First-principles data

[DD-PBE0] O-vacancy defect in an a-In-Sn-O film composition of In:Sn = 5:1 (atomic), Fermi level at the conduction band edge, relative to ½O₂ (remark: a learned potential made the glass; not checked against measurements; some of its traps are shallow in r2SCAN, and may ionise in a larger cell; at some sites another trap is over 1 eV lower): site-to-site standard deviation of the formation energy in charge state 0 = 0.79 eV
[r²SCAN molecular dynamics] Si(100)(2×1) with H–Si–Si–H dimers after replacement of H by Br to a coverage of 1.7 × 10¹⁴ atoms/cm², recoil ejection of SiBr from the surface, kick along the outward normal to the group SiBr as a whole, which has 3 Si-Si bonds to the surface and whose Si lies 2.08 Å below the highest atom, 1.18 nm² cell at 0 K, one trajectory after a recoil of 19.06 eV, the departing fragment being the kicked atoms with any ligands that hung on them, less any that have broken away: m_sph of the departing fragment at t = 72.09 fs = 0.00 Bohr magnetons, m_sph of the departing fragment at t = 85.89 fs = 0.00 Bohr magnetons, m_sph of the departing fragment at t = 98.18 fs = 0.02 Bohr magnetons
[optB88-vdW//rev-vdW-DF2] surface dissociation step CH₂NC(CH₃)NCH* + * → CHNC(CH₃)NCH* + H* on Al/Ru-terminated RuAl(110) (remark: the same calculation in rev-vdW-DF2 missed its lab check): intrinsic activation energy of the surface step, from the adsorbed reactant = 0.33 eV
[G0W0@ωB97X-D3(BJ)//ωB97X-D3(BJ)] gaseous Rh(C2H4)(CO), name: carbonyl(ethylene)rhodium (remark: not checked against measurements): ionisation energy of occupied level 7, counted from the highest, degenerate levels grouped = 11.1 eV, ionisation energy of occupied level 8, counted from the highest, degenerate levels grouped = 13.0 eV, ionisation energy of occupied level 9, counted from the highest, degenerate levels grouped = 14.6 eV, ionisation energy of occupied level 10, counted from the highest, degenerate levels grouped = 15.3 eV, ionisation energy of occupied level 11, counted from the highest, degenerate levels grouped = 15.5 eV, ionisation energy of occupied level 12, counted from the highest, degenerate levels grouped = 16.1 eV
[DFT-r2SCAN] a-In–Ga–Zn–O with cation ratio In:Ga:Zn = 2:1:3, Zn atom (bonded to 4 O; 3.78 Å from the defect) at interstitial H (charge -1; as a hydroxyl; nearest metals Zn at 2.1 Å, Zn at 2.3 Å, Zn at 2.4 Å, In at 2.5 Å and In at 2.7 Å) (remark: not checked against measurements; a learned potential made the glass; the structure isn't a minimum in HSE06; metals trap two of the electrons, and in HSE06 such forms are almost never as stable as charge +1; includes a lasting rearrangement of the glass; without the cell's charged background, about 0.2 eV higher per unit of positive charge; with the core hole its sign may differ): initial-state Zn 1s core-level binding energy shift relative to the Zn average in the defect-free film = -0.40 eV, Zn 1s binding energy shift without final-state effects, relative to the same atom in the absence of the defect = -0.05 eV
[PBEsol at r²SCAN's lattice] ordered Hf₀.₅Zr₀.₅O₂ (Pc), silicon–silicon complex (Si_{Hf}–Si_{Hf}), polar orthorhombic phase, Hf and Zr in alternate (001) planes, charge 0, C1 symmetry, local vibrational mode: the highest of 3 found about its light atoms, mostly of atoms other than the defect's Si and Si (remark: its lab check passed, but had no case like this; may lie within the host's longitudinal optical band): ω_harm (96-site cell, 1 k-point) = 808 cm⁻¹
[r²SCAN molecular dynamics] initially bare TiN(100), after adding 8.4 Cl per nm², one impact of a neutral 25 eV Ar atom, normal incidence, impact parameters 1.36 Å to Cl (2.2 Å above the surface) and 1.01 Å to N (0.3 Å below), slab at 0 K, depth measured from the topmost host atom, positive inward (remark: one trajectory, not a mean): kinetic energy of the projectile at t = 1.2 fs = 25.03 eV, kinetic energy of the projectile at t = 7.1 fs = 24.95 eV, kinetic energy of the projectile at t = 13 fs = 24.25 eV, kinetic energy of the projectile at t = 19.2 fs = 21.24 eV, kinetic energy of the projectile at t = 25.9 fs = 16.67 eV, kinetic energy of the projectile at t = 33.3 fs = 15.36 eV
[harmonic transition-state theory on optB88-vdW//rev-vdW-DF2] the reaction Al(C2H5)Br* → Al(C2H5)* + Br* on Al-terminated D023-ZrAl3(110) (remark: the same calculation in rev-vdW-DF2 missed its lab check on barriers): log₁₀ of the forward rate constant k_f (s⁻¹) at 200 °C = 11.6, log₁₀ of the forward rate constant k_f (s⁻¹) at 300 °C = 11.8, log₁₀ of the forward rate constant k_f (s⁻¹) at 400 °C = 11.9, log10(k_rev/s⁻¹) at 300 °C, per site at unit coverages = 11.3
[r²SCAN+rVV10] 4H-SiC(0001̄) with every top-layer C atom bearing a single H, etch step (*Si)3CH + OH(g) → (*Si)3C• + H2O(g) (OH• taking H), 0.98 nm² supercell (remark: on the hexagonally stacked one of this polytype's two terraces): ΔZPE of reaction (separated reactants → separated products) = 0.05 eV
[rev-vdW-DF2] CHCCHC* → 2 CHC* on Ir(100) (remark: this method missed its lab check): intrinsic activation energy of the surface step, from the adsorbed reactant = 1.36 eV
[PBEsol at r²SCAN's lattice] rutile GeO₂ (P4₂/mnm), nitrogen–fluorine complex (N_{O}–F_{O}), charge 0, C2v symmetry, local vibrational mode: the highest of 2 (remark: its lab check passed, but had no case like this; may lie within the host's longitudinal optical band): harmonic vibrational frequency = 898 cm⁻¹
[harmonic transition-state theory on RPBE//rev-vdW-DF2] reaction Hf(CH3)2(Cp)* → Hf(CH3)(Cp)* + CH3* on Hf/N-terminated HfN(100) (remark: the saddle has no imaginary mode on a rigid slab): log₁₀ of the forward rate constant k_f (s⁻¹) at 200 °C = 5.1, log₁₀ of the forward rate constant k_f (s⁻¹) at 300 °C = 6.4, log₁₀ of the forward rate constant k_f (s⁻¹) at 400 °C = 7.3, log10(k_rev/s⁻¹) at 300 °C, per site at unit coverages = 4.6
[ωB97X-D3(BJ)] transition state for the gas-phase ligand-exchange reaction MoH(O)₂Br + AlH₃ → MoH₂(O)₂ + AlH₂Br, 2-step reaction in the singlet state, step 1: aluminum–bromine distance for the bond that the reaction forms = 3.86 Å, bond order (Mayer) of the Al–Br bond formed on going from reactants to products = 0.00
[DFT-r2SCAN] GaP (F-43m) with Cd on 6.25% of the Ga sites (1.5×10²¹ cm⁻³), periodic array of neutral dopants, at the undoped r2SCAN lattice, site symmetry -43m (remark: not checked against measurements): average Cd nearest-neighbor distance = 2.488 Å, magnitude of the Cd off-centring from the lattice site = 0.00 Å, ⟨d_NN⟩ of the replaced atom in the pure host = 2.361 Å
[DFT-r2SCAN] amorphous indium magnesium oxide (In:Mg = 5:1 in atomic ratio) with interstitial hydrogen, structure 3, 145 atoms per cell, E_F = E_C, μ = ½E(H₂) (remark: a learned potential made the glass; not checked against measurements): defect formation energy at the lowest-energy site, q = +1 = -1.46 eV, formation energy E_f at the most favorable site for charge -1, with the -1 state restricted to the hydride = 1.47 eV
[DFT-r2SCAN] amorphous ternary oxide containing indium and gallium in a mole ratio of 1 to 1, 36 In atoms, defect-free, melt-quenched sample 7 (remark: not checked against measurements; a learned potential made the glass): std dev of initial-state ΔBE(In 1s) over atomic sites = 0.30 eV, minimum initial-state In 1s binding energy shift relative to the mean = -0.57 eV, maximum initial-state In 1s binding-energy shift relative to the mean over these atoms = 0.74 eV
[DFT-HSE06] AsGa, vacancy–silicon complex (V_{Ga}–Si_{Ga}), ground-state structure at each charge state q: change in defect formation energy at -1.5% volumetric strain under hydrostatic deformation, charge state -1, Fermi level at the VBM = -132 meV, change in defect formation energy at +1.5% volumetric strain under hydrostatic deformation, charge state -1, Fermi level at the VBM = 111 meV, strain-induced change in formation energy of the defect in charge state -1 with the Fermi level at the valence band maximum, most favourable orientation, (001) biaxial strain of +2% = -32 meV, change in defect formation energy at -1% strain under uniaxial stress along [110] for charge state -1, most favorable orientation, Fermi level at the VBM = -144 meV, change in defect formation energy at +1% strain under uniaxial stress along [110] for charge state -1, most favorable orientation, Fermi level at the VBM = -23 meV
[RPBE on rescaled rev-vdW-DF2 geometries] Ga substituting for one Si atom at a depth of 5.4 Å in Sc-terminated ScSi(010), axes labelled so that c < a < b (remark: the same calculation in rev-vdW-DF2 missed its lab check on pure metals): E_form(Ga_Si) with respect to GaH₃(g) − 3/2 H₂(g) and solid Si = -0.76 eV
[r²SCAN on HSE06 geometries] cubic Y2O3 (Ia-3), Ge on Y's site, charge 0, spin 1/2, on the Y site with 6 O at a mean 2.28 Å, about C3 symmetry, nucleus: O with 1 Ge at 1.89 Å and 3 Y at 2.35 to 2.46 Å, 1.89 Å from the atom with the most spin, mean of 3 alike (remark: this charge is never the stable one; in a test radical the isotropic part was over 25% off the all-electron value): Fermi contact hyperfine coupling a_iso of ¹⁷O = -52.2 MHz, anisotropic part b of the ¹⁷O hyperfine interaction (A∥ = a_iso + 2b) = -13.4 MHz
[rev-vdW-DF2] Pd in place of one Rh atom in the top plane of the stepped Rh(211) surface: Pd height above the topmost atoms of the clean surface = 0.11 Å, off-site relaxation distance of palladium = 0.12 Å, d_min(Pd–Rh) = 2.70 Å, AIM atomic charge q_Pd = -0.12 e, max. host atom displacement = 0.04 Å
[HSE06 ΔSCF on r²SCAN+rVV10 geometries] hydroxylated (0001) surface of hexagonal La₂O₃ with 10.0 OH groups per nm², O atom (in HO2; bonded to H and O, and to La of the surface; donating an H bond to O) of the adsorbed product of the step OH* + H2O2 → OOH* + H2O, θ = 0.83 nm⁻² (remark: not checked against measurements; one of several forms of this termination; the surface is metastable, as it has a lower form; the product may have lower forms; a little less sure, as it converged slowly): O 1s core-level shift with respect to O bound to H and another O in gaseous H₂O₂ = -4.44 eV
[r²SCAN+rVV10] AlN(101̄0) (clean surface), Cl atom (bonded to Si; one of 2 alike) of intact adsorbed SiHCl3, θ = 1.08 nm⁻² (remark: partly dissociated, with a bond stretched by over 18%; at best metastable, as a reacted form is lower): length of the Cl–Si bond = 2.04 Å, vertical distance above the highest heavy atom of the adsorbate-free surface = 3.0 Å
[r²SCAN+rVV10] NH₂/NH-terminated β-Si₃N₄(0001) with 6.0 NH₂ nm⁻² and 6.0 NH nm⁻², N atom (in C2H10N3Si; bonded to 2 C and Si) of the adsorbed product of the step N-SiH(NMe2)2* + N2H4 → N-SiH(NMe2)(NHNH2)* + HNMe2 (earlier: SiH(NMe2)3 binds at N-H and loses NMe2 as HNMe2), θ = 0.67 nm⁻² (remark: the product may have lower forms): length of the N–C bond = 1.45 Å, length of the N–Si bond = 1.73 Å, vertical distance above the highest heavy atom of the adsorbate-free surface = 2.7 Å
[PBEsol ΔSCF on r²SCAN+rVV10 geometries] α-cristobalite SiO₂ (101) with a trimethylsiloxy grafting density of 2.4 nm⁻² and a surface OH density of 2.4 nm⁻², C atom (in a molecule with no bond to the surface; bonded to N and 3 C; one of 2 alike) of intact adsorbed Mo(NtBu)2(NMe2)2, θ = 0.61 nm⁻² (remark: its lab check passed, but had no case like this; one of several forms of this termination): C 1s binding energy (referenced to the vacuum level of the adsorbate-free surface, calibrated to one measured line) = 290.38 eV
[DFT-HSE06] monoclinic Al₇BN₈ (Cm), cobalt incorporated on the boron sublattice (Co_{B}), alloy with an ordered atomic arrangement (remark: less sure for a partly filled d or f shell; the host's gap may be too narrow; this method missed its lab check): E(+1/0) - E_VBM = 0.21 eV, E_CBM - E(+1/0) = 4.83 eV, E(0/−1) - E_VBM = 1.59 eV, E_CBM - E(0/−1) = 3.46 eV
[r²SCAN+rVV10] one Se atom on free-standing monolayer h-BN, 21.8° tilt grain boundary (pentagons and heptagons, N–N bonds), deposited from below, landing site, relaxed defect's faces inequivalent (one called upper) (remark: bonds of the sheet break open; the gap may be that of the cell's other boundary): theoretical HOMO–LUMO gap at the Γ point in a periodic sheet of 96 atoms = 3.43 eV
[HSE06 on r²SCAN geometries] a-In–Ga–Zn–O with cation ratio In:Ga:Zn = 4:1:1, Ga atom (neighbours O at 1.87, 1.90, 1.92 and 2.01 Å; H at 1.78 Å; nearest metal Ga at 3.13 Å; 1.78 Å from the defect) at an O vacancy with one H 4.2 Å away (charge -1; as H on metal; the missing O was bonded to 1 In and 2 Ga; the metals nearest to the vacant site are Zn at 1.7 Å, In at 1.8 Å, In at 2.3 Å, In at 2.4 Å and Ga at 3.5 Å) (remark: such values missed their lab check; a learned potential made the glass; metals trap two of the electrons, and in HSE06 such forms are almost never as stable as charge +1): C_Q (e²qQ/h) of ⁷¹Ga = 9.5 MHz, η_Q = 0.46
[HISS] C on O's site with added H near the interface of amorphous Al2O3 on β-Ga2O3(-201), at a depth of 0.8 Å inside the β-Ga₂O₃, measured from interface 1 (remark: one site in one model; not checked against measurements): energy required to remove the H atom to a free neutral atom at fixed defect charge 0 = 2.27 eV, energy required to remove the H atom to a free neutral atom at fixed defect charge -1 = 3.66 eV, binding energy (positive if bound) relative to a free H atom (Fermi level at the CBM of β-Ga2O3) = 3.66 eV
[HSE06 on r²SCAN geometries] amorphous ternary oxide containing gallium and zinc in a mole ratio of 1 to 2, O atom (bonded to 4 Zn; 3.10 Å from the defect) at an O vacancy holding one H (charge +1; as H on metal; the missing O was bonded to 4 Zn; nearest metals Zn at 1.7 Å, Zn at 1.9 Å, Zn at 2.1 Å, Zn at 2.4 Å and Zn at 3.4 Å) (remark: such values missed their lab check; a learned potential made the glass; the sign means little, as η is near 1): nuclear quadrupole coupling constant C_Q of ¹⁷O = 2.25 MHz
[ωB97X-D3(BJ)] product complex of the gas-phase ligand exchange Co(Me-amd)2 + Zn(C2H5)2 → Co(Me-amd)(C2H5) + Zn(Me-amd)(C2H5), quartet; Me-amd: N,N'-dimethylacetamidinate: d(Co–N) for the bond broken by the reaction = 2.05 Å, Co–N Mayer BO (bond cleaved in the reaction) = 0.38, d(Zn–C) for the bond broken by the reaction = 4.66 Å, Zn–C Mayer BO (bond cleaved in the reaction) = 0.00, cobalt–carbon distance for the bond that the reaction forms = 2.00 Å, bond order (Mayer) of the Co–C bond formed on going from reactants to products = 1.02
[PBEsol on r²SCAN geometries] cubic CTi (Fm3̄m), vacancy-mediated migration of potassium, Ti-site substitutional–vacancy pair, vacancy also on the Ti site (remark: not checked against measurements): solute–vacancy binding energy (positive = attractive) = 4.33 eV
[HSE06 on r²SCAN geometries] amorphous ternary oxide containing indium and zinc in a mole ratio of 1 to 3, Zn atom (bonded to 5 O at 1.97 to 2.29 Å), defect-free, melt-quenched sample 7 (remark: such values missed their lab check; a learned potential made the glass): C_Q(⁶⁷Zn) = -21.4 MHz